Computed values

amorphous In-Ga oxide (In:Ga = 1:1), O atom (bonded to 1 In and 2 Ga; 3.16 Å from the defect) at an O vacancy (charge 0; the missing O was bonded to 2 In and 1 Ga; nearest metals In at 1.8 Å, In at 2.3 Å, Ga at 3.0 Å, Ga at 3.1 Å and Ga at 3.3 Å) / HSE06 on r²SCAN geometries (remark: such values missed their lab check; a learned potential made the glass) / quadrupole coupling C_Q of ¹⁷O: 6.41 MHz